First-principles data

formula & case & method & remark & result \\
\hline
hydroxylated α-cristobalite SiO2(101) (single silanols, 4.9 OH/nm²) & reaction O-BCl2* + H2O2 → O-BCl(OOH)* + HCl (co-reactant's ligand exchange; following O-H* + BCl3 → O-BCl2* + HCl; the grafted B is bonded to one O of the surface), slab area 1.63 nm² per cell & r²SCAN+rVV10 & this method missed its lab check on barriers & E(TS) − E(adsorbed reactants) 0.31 eV; ETS relative to the separated reactants -0.58 eV; reverse activation barrier Ea,r with respect to the adsorbed products 0.40 eV; overall ΔE‡ including the desorption step (greatest rise from any state to any that follows it) 0.52 eV \\
Si(100)-(2×1):H (one H per dimer atom) & reaction Si-H* + PO(OMe)3 → Si-PO(OMe)2* + MeOH (ligand exchange on a hydrogen-ended surface), slab area 1.18 nm² per cell & rev-vdW-DF2//r²SCAN+rVV10 & not checked against measurements & E(TS) − E(adsorbed reactants) 2.51 eV; ETS relative to the separated reactants 2.02 eV; reverse activation barrier Ea,r with respect to the adsorbed products 2.09 eV; overall ΔE‡ including the desorption step (greatest rise from any state to any that follows it) 2.51 eV \\
amorphous Si3N4 surface with 4.3 F/nm² and 4.3 NH/nm² & etch step (*N)2(*NH)SiF + H2O(g) → (*N)(*NH)SiF(OH) + *NH (H2O breaking the Si-N back bond (to *N)), at the silicon atom that originally has one 1.59 Å Si-F bond and 1.69, 1.80 and 1.84 Å Si-N bonds, losing the 1.84 Å bond, 1.16 nm² per cell & r²SCAN+rVV10 & this method missed its lab check on barriers; its edge-sharing tetrahedra may be unusually reactive; one patch of a glass that a learned potential made; one site of one small amorphous model; the surface is metastable, as it has a lower form & E(TS) − E(adsorbed reactants) 1.28 eV; barrier height relative to the separated reactants 0.64 eV; reverse activation energy 2.69 eV \\
Ge(111) with a full layer of F, one on each top Ge atom & etch step Cl2(g) → Cl (on its neighbour Ge) + Cl (on the site's own Ge), with the surface's Ge-Ge (the named bond) parted (the first reaction of Cl2 near the Ge-Ge back bond of (*Ge)2GeF2; once the site has reacted with 1 F2), 1.25 nm^2 surface supercell & RPBE//r²SCAN+rVV10 & r2SCAN+rVV10 missed its lab check on barriers; an adsorbed atom starts beneath the surface; another bond may react more easily & forward activation barrier starting from the adsorbed reactant 0.69 eV; TS energy relative to separated reactants 0.95 eV; reverse activation energy 1.75 eV; overall barrier height, max(Ej − Ei) for state j after state i 0.95 eV \\
bare monoclinic HfO2(-111) & reaction SiH4 → SiH3* + H* (dissociative adsorption), slab area 1.31 nm² per cell & r²SCAN+rVV10 & this method missed its lab check on barriers; a higher saddle may lie on the way & E(TS) − E(adsorbed reactants) 0.20 eV; ETS relative to the separated reactants -0.61 eV; reverse activation energy 0.20 eV; overall kinetic barrier (largest E_later − E_earlier over all pairs of states) 0.20 eV \\
hydroxylated α-Al2O3(0001), with 15.3 bridging OH per nm² & reaction O-H* + NiCp2 → O-Ni(C5H5)* + CpH (first ligand exchange), 1.37 nm² cell & rev-vdW-DF2//r²SCAN+rVV10 & r2SCAN+rVV10 missed its lab check on barriers & surface reaction barrier from the adsorbed reactant, E_act 1.92 eV; transition state energy with respect to the isolated reactants 1.28 eV; ΔE‡_rev (referenced to an intermediate) 0.90 eV; Ea,overall incl. desorption (largest energy increase from any state to a later one) 2.03 eV \\
hydroxylated β-Ga2O3(010) with 5.8 terminal and 5.8 bridging OH/nm² & reaction O-H* + O-Ga(NMe2)2* → (O)2Ga(NMe2)* + HNMe2 (later ligand exchange; following O-H* + Ga(NMe2)3 → O-Ga(NMe2)2* + HNMe2; the grafted Ga is bonded to one O and one OH of the surface), periodic surface cell, 1.37 nm² & rev-vdW-DF2//r²SCAN+rVV10 & r2SCAN+rVV10 missed its lab check on barriers; other bonds change too & ΔE‡ (from an intermediate) 0.41 eV; ΔE‡_rev (referenced to an intermediate) 0.19 eV; Ea,overall incl. desorption (largest energy increase from any state to a later one) 0.95 eV \\